Calculated properties

With HSEsol, we obtain for triclinic Cu12Hg5InSn5BTe24 (space group #1) a ΔH_f of -0.23 eV per atom.

Calculations on the (110) surface of Y3BiO7 (space group Cmcm) with DFT (r2SCAN) (remark: may be polar) yield a surface energy σ of 1.11 J/m^2.

Calculations on tetragonal RbLi2Au4 (space group #123) with DFT (r2SCAN) yield a ρ of 9.90 g/cm3, an energy above the convex hull of competing phases of 47 meV/atom, a cohesive energy of 2.91 eV per atom and a DOS(E_F) of 0.22 per eV per atom.

With DFT (r2SCAN), we obtain for the (40-41) rhombohedral CuSc15O24 surface (space group #148) an ionization potential of 6.37 eV.